DFT results

At the B2GP-PLYP-D3(BJ)//ωB97X-D3(BJ) level, gaseous TiCp2Cl2 (name: dichlorobis(cyclopentadienyl)titanium) (remark: not checked against measurements) shows a vertical ionization energy of 8.37 eV, an adiabatic ionization energy of 8.18 eV, a vertical electron affinity of 1.01 eV, an adiabatic electron affinity of 1.44 eV and an anion vertical detachment energy of 1.58 eV.